First-principles data

transition-state theory on HSE06-D3(BJ)//r2SCAN+rVV10 predicts that the reaction N-H* + SiPh(OMe)3 → N-SiPh(OMe)2* + MeOH (SiPh(OMe)3 = trimethoxy(phenyl)silane) on amorphous Si3N4 with 4.3 NH2 and 4.3 NH per nm² (1.16 nm² cell, gas at 10 Pa) (remark: r2SCAN+rVV10 missed its lab check on sticking probabilities; its edge-sharing tetrahedra may be unusually reactive; one patch of a glass that a learned potential made; the adsorbed and transition states count from slightly different forms of the surface; the slab has a lower form) has a log10 of the net turnover frequency in s⁻¹ at 150 °C, neglecting competing reactions of -5.8, a log10 of the net turnover frequency in s⁻¹ at 250 °C, neglecting competing reactions of -5.4, a log10 of the net turnover frequency in s⁻¹ at 350 °C, neglecting competing reactions of -5.1 and a log10 of the net turnover frequency in s⁻¹ at 450 °C, neglecting competing reactions of -4.9. transition-state theory on rev-vdW-DF2//r2SCAN+rVV10 gives the reaction C3H9Si* + H2 → C3H10Si + H* at a full inhibitor layer of (dimethylamino)trimethylsilane (bound by SiMe3(NMe2) + H* → SiC3H9* + C2H7N; 2.8 per nm²) on amorphous SiO2 with 4.1 OH/nm² (surface cell area 1.45 nm², p = 10 Pa) (remark: r2SCAN+rVV10 missed its lab check on layers' densities and losses; one patch of a glass that a learned potential made; the loss may only thin the layer; the slab has a lower form) a log10 of the net turnover frequency in s⁻¹ at 150 °C, neglecting competing reactions of -25.9, a log10 of the net turnover frequency in s⁻¹ at 250 °C, neglecting competing reactions of -20.4, a log10 of the net turnover frequency in s⁻¹ at 350 °C, neglecting competing reactions of -16.7 and a log10 of the net turnover frequency in s⁻¹ at 450 °C, neglecting competing reactions of -14.0. transition-state theory on r2SCAN+rVV10 predicts that the reaction [C5H7O2]* + MoCp2H2 → H* + [C5H7O2]MoH(C5H5)2 (MoCp2H2 = bis(cyclopentadienyl)dihydridomolybdenum) at a full inhibitor layer of acetylacetone (enol) (bound by Hacac + OH* → C5H7O2* + H2O; 3.6 per nm²) on amorphous Al2O3 with 7.2 OH/nm² (surface cell area 1.11 nm², p = 10 Pa) (remark: not checked against measurements; from a constrained structure, not a true saddle; one patch of a glass that a learned potential made; the final products' energy is unknown; the slab has a lower form; with estimated vibrations) has a log10 of the net turnover frequency in s⁻¹ at 150 °C, neglecting competing reactions of -97.9, a log10 of the net turnover frequency in s⁻¹ at 250 °C, neglecting competing reactions of -79.4 and a log10 of the net turnover frequency in s⁻¹ at 350 °C, neglecting competing reactions of -66.7. transition-state theory on rev-vdW-DF2//r2SCAN+rVV10 predicts that the reaction CHO2* + H2 → HCOOH + H* at a full inhibitor layer of HCOOH (bound by HCOOH → CHO2* + ½ H2; 6.7 per nm²) on bare Cu(111) surface (surface cell area 1.48 nm², p = 10 Pa) (remark: r2SCAN+rVV10 missed its lab check on layers' densities and losses) has a log10 of the net turnover frequency in s⁻¹ at 150 °C, neglecting competing reactions of -2.5, a log10 of the net turnover frequency in s⁻¹ at 250 °C, neglecting competing reactions of -1.4, a log10 of the net turnover frequency in s⁻¹ at 350 °C, neglecting competing reactions of -0.7 and a log10 of the net turnover frequency in s⁻¹ at 450 °C, neglecting competing reactions of -0.2. transition-state theory on HSE06-D3(BJ)//r2SCAN+rVV10 gives the reaction O-H* + MoO2Cl2 → O-MoO2Cl* + HCl at a full inhibitor layer of (dimethylamino)trimethylsilane (bound by SiMe3(NMe2) + H* → SiC3H9* + C2H7N; 2.5 per nm²) on amorphous HfO2 with 6.7 OH/nm² (surface cell area 1.19 nm², p = 10 Pa) (remark: not checked against measurements; an unconfirmed saddle; one patch of a glass that a learned potential made; with estimated vibrations) a log10 of the net turnover frequency in s⁻¹ at 250 °C, neglecting competing reactions of 4.0, a log10 of the net turnover frequency in s⁻¹ at 400 °C, neglecting competing reactions of 3.4 and a log10 of the net turnover frequency in s⁻¹ at 550 °C, neglecting competing reactions of 2.7. transition-state theory on HSE06-D3(BJ)//r2SCAN+rVV10 predicts that the reaction Si-H* + SiMe3(NMe2) → Si-NMe2* + SiHMe3 (SiMe3(NMe2) = (dimethylamino)trimethylsilane) on H/Si(110) (1 H on each first-layer Si) (surface cell area 1.25 nm², p = 10 Pa) (remark: r2SCAN+rVV10 missed its lab check on sticking probabilities; with estimated vibrations) has a log10 of the net turnover frequency in s⁻¹ at 150 °C, neglecting competing reactions of -25.4, a log10 of the net turnover frequency in s⁻¹ at 250 °C, neglecting competing reactions of -21.1, a log10 of the net turnover frequency in s⁻¹ at 350 °C, neglecting competing reactions of -18.1 and a log10 of the net turnover frequency in s⁻¹ at 450 °C, neglecting competing reactions of -15.9. transition-state theory on r2SCAN+rVV10 predicts that the reaction [C5H9O2]* + Hf(NMe2)4 → NMe2* + [C5H9O2]Hf(NMe2)3* (Hf(NMe2)4 = tetrakis(dimethylamido)hafnium) at a full inhibitor layer of pivalic acid (bound by tBuCOOH → C5H9O2* + ½ H2; 3.8 per nm²) on bare Ru(0001) (1.57 nm² cell, gas at 10 Pa) (remark: not checked against measurements; a chelated product may be lower; a product has no bond to the surface, and might desorb; with estimated vibrations) has a log10 of the net turnover frequency in s⁻¹ at 150 °C, neglecting competing reactions of -23.5, a log10 of the net turnover frequency in s⁻¹ at 250 °C, neglecting competing reactions of -20.3 and a log10 of the net turnover frequency in s⁻¹ at 350 °C, neglecting competing reactions of -18.1. transition-state theory on rev-vdW-DF2//r2SCAN+rVV10 predicts that the reaction Mo(NtBu)2(NMe2)2 → Mo(NtBu)2(NMe2)* + NMe2* (Mo(NtBu)2(NMe2)2 = bis(tert-butylimido)bis(dimethylamido)molybdenum) at a full inhibitor layer of pyridine (bound by pyridine → C5H4N* + ½ H2; 4.7 per nm²) on bare W(110) surface (surface cell area 1.48 nm², p = 10 Pa) (remark: not checked against measurements; a structure isn't fully relaxed; from a constrained structure, not a true saddle; the final products' energy is unknown; with estimated vibrations) has a log10 of the net turnover frequency in s⁻¹ at 150 °C, neglecting competing reactions of -86.5, a log10 of the net turnover frequency in s⁻¹ at 250 °C, neglecting competing reactions of -71.2 and a log10 of the net turnover frequency in s⁻¹ at 350 °C, neglecting competing reactions of -60.8. transition-state theory on optB88-vdW//r2SCAN+rVV10 predicts that the reaction [C6H6N]* + MoCl5 → Cl* + [C6H6N]MoCl4 at a full inhibitor layer of aniline (bound by aniline → C6H6N* + ½ H2; 4.5 per nm²) on clean (100)-oriented TiN surface (surface cell area 1.78 nm², p = 10 Pa) (remark: not checked against measurements; from a constrained structure, not a true saddle; in the adsorbed product the ligand only bridges to the surface; its electronic state is in doubt; other bonds change too; the adsorbed precursor is ionized, so this holds only at about one per cell; the top may be a constrained point on the way into the layer; with estimated vibrations) has a log10 of the net turnover frequency in s⁻¹ at 250 °C, neglecting competing reactions of -9.8, a log10 of the net turnover frequency in s⁻¹ at 400 °C, neglecting competing reactions of -8.1 and a log10 of the net turnover frequency in s⁻¹ at 550 °C, neglecting competing reactions of -6.9. transition-state theory on HSE06-D3(BJ)//r2SCAN+rVV10 predicts that the reaction O-H* + Si3H8 → O-SiH(SiH3)2* + H2 on a-Si2N2O surface with 1.7 NH2 nm⁻², 3.4 OH nm⁻² and 3.4 NH nm⁻² (surface cell area 1.18 nm², p = 10 Pa) (remark: r2SCAN+rVV10 missed its lab check on sticking probabilities; its edge-sharing tetrahedra may be unusually reactive; one patch of a glass that a learned potential made; the slab has a lower form) has a log10 of the net turnover frequency in s⁻¹ at 150 °C, neglecting competing reactions of -8.9, a log10 of the net turnover frequency in s⁻¹ at 250 °C, neglecting competing reactions of -7.3, a log10 of the net turnover frequency in s⁻¹ at 350 °C, neglecting competing reactions of -6.3 and a log10 of the net turnover frequency in s⁻¹ at 450 °C, neglecting competing reactions of -5.4. transition-state theory on r2SCAN+rVV10 gives the reaction C6H9* + H2 → hexyne + H* at a full inhibitor layer of 3-hexyne (bound by hexyne → C6H9* + ½ H2; 3.3 per nm²) on bare Mo(110) surface (surface cell area 1.54 nm², p = 10 Pa) (remark: this method missed its lab check on layers' densities and losses; a lower path may exist; the loss may only thin the layer; the reference surface relaxed to a lower form; the saddle covers only part of the step; the saddle may be that of another motion; the top comes before the co-reactant splits) a log10 of the net turnover frequency in s⁻¹ at 150 °C, neglecting competing reactions of -17.2, a log10 of the net turnover frequency in s⁻¹ at 250 °C, neglecting competing reactions of -10.1, a log10 of the net turnover frequency in s⁻¹ at 350 °C, neglecting competing reactions of -6.4 and a log10 of the net turnover frequency in s⁻¹ at 450 °C, neglecting competing reactions of -4.3.